Calculated properties

Calculations on the (010) surface of Pd3Cu2In (Cmmm) (12.3 Å film) with HSE yield a density of electronic states g(E) within roughly 0.2 eV on either side of the Fermi level of 0.226 states/eV per atom.

With GGA-PBEsol, we obtain for a neutral Se self-interstitial in RbAg3Se2 (C2/m, monoclinic) (36-atom cell) a density of electronic states g(E) within roughly 0.4 eV on either side of the Fermi level of 0.115 states/eV per atom.

With SevenNet-l3i5 (machine-learned potential), we obtain for L21 TiCo2Ge an average volume per atom of 12.5 A^3/atom.

Calculations on a (10-10)-oriented surface of Tl3OAt (P63/mmc, hexagonal) (12.4 Å film) with GGA-PBEsol yield an E_vac − E_CBM of 3.57 eV.

Calculations on a (11-20)-oriented surface of Ti6GaC (R-3, rhombohedral) (7.7 Å film) with HSE yield a computed band gap Eg of 0.00 eV.

With PBEsol+DMFT, we obtain for Fe4Co3Ni9 (R-3m) a largest lasting magnetic moment of any d shell in the paramagnetic regime of 2.536 μB and a largest unscreened (instantaneous) d-shell local moment of 2.763 μB.

With r²SCAN, we obtain for the (110) surface of VCr (Imma) (7.0 Å film) a specific surface energy of 3.37 J m-2.

Calculations on an ultrathin sheet of SbSeO (C2, monoclinic) (1 layer) with GGA-PBEsol yield a CBM effective mass of 0.57 m_e.